Computed values

| formula | symmetry | method | result | experiment |
|---|---|---|---|---|
| Cu5Al2B3S10 | C2 | PBE | density 3.76 g/cc; energy relative to the most stable decomposition products 28 meV/atom; cohesive energy (E_coh) 4.20 eV atom⁻¹ | - |
| trigonal MgMnTeO6 | #149 | r2SCAN+U | volume per atom 10.8 Å³/atom | - |
| cubic barium difluoride | - | DD-RSH-CAM with spin-orbit coupling | computed minimum direct energy gap less the fundamental gap with the dielectric-dependent range-separated hybrid DD-RSH-CAM 0.10 eV | - |
| orthorhombic NbCuAl | #63 | PBE | volume per atom 14.8 Å³/atom | - |
| KV2H7 | Amm2 | r2SCAN | magnetic moment per atom 0.00 μB/atom | - |
| rhombohedral KNaCd2H6 | #155 | r2SCAN | density 3.74 g/cc; energy relative to the most stable decomposition products 103 meV/atom; cohesive energy (E_coh) 1.85 eV atom⁻¹; N(EF) 0.05 per eV per atom | - |
| LiCoNiSn | F-43m | r2SCAN | magnetic moment per atom 0.00 μB/atom | - |
| trigonal Rb4Pt3Sb2 | #164 | r2SCAN+rVV10 | density 6.99 g/cc; cohesive energy (E_coh) 3.45 eV atom⁻¹; N(EF) 0.24 per eV per atom | - |
| rhombohedral cobalt metagermanate | #148 | r2SCAN+U | formation energy per atom -1.68 eV atom⁻¹ | - |
| Ni2O3 | Fddd | a test of r2SCAN+U's magnetic order (no splitting calculated) | HSE06 mean altermagnetic band splitting 0.000 eV | - |
| orthorhombic LiIrF4 | #18 | r2SCAN+U | volume per atom 11.2 Å³/atom | - |
| UHfTa2C4 | P63/mmc | r2SCAN | volume per atom 12.3 Å³/atom | - |
| orthorhombic CuHCl2F | #62 | PBEsol | maximum local magnetic moment 0.27 Bohr magnetons; saturation magnetization 0.00 T; magnitude of the spin polarisation of the Fermi-level density of states 0.0 %; E(lowest non-FM order) − E(FM) -5 meV per magnetic atom | - |
| orthorhombic rubidium tetraselenotungstate | #62 | r2SCAN+rVV10 | K0 17 GPa | - |
| monoclinic disilver telluride | - | r2SCAN+rVV10 | formation energy per atom -0.08 eV atom⁻¹ | formation enthalpy = -36 kJ/mol (298.15 K) |
| ScAl3C2O2 | P3m1 | r2SCAN | formation energy per atom -1.62 eV atom⁻¹ | - |
| Li | P6/mmm | PBE | density 0.57 g/cc; cohesive energy (E_coh) 1.60 eV atom⁻¹; N(EF) 0.46 per eV per atom | Li (Im-3m): density = 0.53 g/cm³, cohesive energy = 1.674 eV per atom (standard enthalpy of atomisation) |
| FePd | Cmmm | r2SCAN | maximum local magnetic moment 3.57 Bohr magnetons; saturation magnetization 1.46 T; magnitude of the spin polarisation of the Fermi-level density of states 66 %; E(lowest non-FM order) − E(FM) 28 meV per magnetic atom | FePd (CuAu (L1_0) type, ordered, P4/mmm): ordered moment = 2.9 μB (for Fe, extrapolated to 0 K, neutron diffraction and magnetization); FePd (L1_0, P4/mmm): saturation magnetisation = 1.382 T (298 K) |
| spinel CuCr2Te4 | - | PBE | maximum local magnetic moment 2.88 Bohr magnetons; saturation magnetization 0.36 T; magnitude of the spin polarisation of the Fermi-level density of states 53 %; E(lowest non-FM order) − E(FM) 35 meV per magnetic atom | ordered moment = 1.982 μB (spinel, for Cr, 298 K, B site), saturation moment per atom = 0.71 μB (approximate value) |
| tetragonal SrOsF8 | #111 | r2SCAN | formation energy per atom -2.50 eV atom⁻¹ | - |
| rhombohedral Ca3Ni7Cu2 | #166 | PBE | formation energy per atom -0.17 eV atom⁻¹ | - |
| rhombohedral KAu(CN)2 | #148 | r2SCAN | density 3.58 g/cc; energy relative to the most stable decomposition products 114 meV/atom; cohesive energy (E_coh) 4.98 eV atom⁻¹ | density = 3.45 g/cm³ (298 K) |
| tetragonal BeFe4S5 | #85 | r2SCAN+rVV10 | maximum local magnetic moment 3.12 Bohr magnetons; saturation magnetization 0.00 T; E(lowest non-FM order) − E(FM) -218 meV per magnetic atom | - |
| RuBi4I2 | I4/m | r2SCAN+rVV10 | volume per atom 34.3 Å³/atom | - |